Crystal	Case	Theory	Remark	Harmonic wavenumber [cm-1]
α-cristobalite SiO2(101) slab bearing 4.9 single silanols (≡Si-OH) per square nanometer of surface	band of the O-H stretch of hydrogen-bonded OH bonded to Si (the higher in wavenumber of 2 such; one mode per cell) at the reacting site after the step O-H* + Mo(NMe2)4 → O-Mo(NMe2)3* + HNMe2, supercell cross-section 1.6 nm²	DFT-PBEsol	such values missed their lab check in r2SCAN+rVV10; the product may have lower forms	3230